Simulation summary

formula & space group & system & theory & change of the net moment by a vacancy [μB] \\
\hline
monoclinic Ag3BiTe4 & C2/m & neutral Bi vacancy defect & r2SCAN+rVV10 & 0.00 \\
Ti2Cu & I4/mmm & neutral Cu vacancy & r²SCAN & 0.00 \\
trigonal Ag3BiSe3 & P-31m & neutral Ag vacancy defect & r2SCAN+rVV10 & 0.00 \\
tetragonal CdZnTe2 & I-42d & neutral Zn vacancy defect & r2SCAN+rVV10 & 0.00 \\
rhombohedral BaCo2(AsO4)2 & R-3 & neutral O vacancy defect & r2SCAN+U & 0.00 \\
monoclinic Cu2GaSe2S & Cc & neutral Cu vacancy defect & r²SCAN & 0.00 \\
SrZnCo(PO4)2 & P-1 & neutral O vacancy & r2SCAN+U & 0.00 \\
cubic ZnBe3Te4 & P-43m & neutral Te vacancy defect & r2SCAN+rVV10 & 0.00 \\